crystal, space group, case, method, remark, dimensionless Huang–Rhys coupling constant S for the defect relaxing in charge state -2 from its charge -3 geometry, effective harmonic phonon energy of the q = -2 potential energy curve in the -2/-3 configuration coordinate diagram [meV], dimensionless Huang–Rhys coupling constant S for the defect relaxing in charge state -3 from its charge -2 geometry, effective harmonic phonon energy of the q = -3 potential energy curve in the -2/-3 configuration coordinate diagram [meV], PL band width W(0 K) for hole capture by the -3 state [eV]
alpha-quartz O2Si, "P3_221, trigonal", "substitutional silver on the silicon site (Ag_{Si}), net spin 1 μB at charge -2 and 0 μB at charge -3, in a metastable form at charge -2", DFT (r2SCAN), an unsure charge correction; one vibration describes it poorly; such values missed their lab check, 81, 14, 41, 23, 0.50